1. LiH3N3C3Se3Cl (R3m), at 2 GPa: HSE06+D3 (remark: doubtful: two programs disagree under rev-vdW-DF2) shortest H–X distance (X in the first shell) 1.019 angstrom, maximum distance from H to its first-shell neighbors 1.019 angstrom